Computed values

Calculations on Ga2PAs [P3m1] with PBEsol yield an elastic constant C33 of 171.0 GPa, an elastic constant C44 of 38.13 GPa, a Poisson's ratio (Hill average) of 0.245, a Vickers hardness (empirical estimate) of 7.137 GPa, a longitudinal speed of sound in a polycrystal of 5.411 km/s and a transverse speed of sound in a polycrystal of 3.146 km/s.
With PBE, we obtain for KYF<sub>4</sub> [R-3m, No. 166] an elastic constant C33 of 70.16 GPa, an elastic constant C44 of 25.46 GPa, a Poisson's ratio (Hill average) of 0.273, a longitudinal speed of sound in a polycrystal of 4.966 km/s, a transverse speed of sound in a polycrystal of 2.777 km/s and an elastic Debye temperature of 361.7 K.